Computed values

Within rev-vdW-DF2, the band of the Hf-O stretch of OH bonded to Hf (mixed with the bend of OH bonded to Hf; the 3rd highest in wavenumber of 3 such; 2 modes per cell) at the reacting site before the step Hf-O-H* + ZnEt2 → Hf-O-ZnEt* + C2H6 (earlier: HfCl4 binds at O-H and loses Cl as HCl, then H2O replaces the grafted group's Cl with OH, releasing HCl (three times)) on α-cristobalite SiO₂(101) with a single-silanol density of 4.9 nm⁻² (1.6 nm² per periodic cell) (remark: such values missed their lab check in r2SCAN+rVV10) is found to have an intensity-weighted centroid of the harmonic frequencies of 531 cm⁻¹.